Simulation summary

* orthorhombic Al3SeS2Cl3 (space group Pmn21, no. 31): r²SCAN+rVV10 average volume per atom 24.2 Å³ per atom
* orthorhombic Pb3HgS4 (space group Amm2, no. 38): r2SCAN average volume per atom 26.8 Å³ per atom
* CsUO2(PO4) (space group P4/nmm): PBE average volume per atom 21.0 Å³ per atom
* tetragonal LaYMn6Si5 (space group I4mm, no. 107): r2SCAN average volume per atom 17.4 Å³ per atom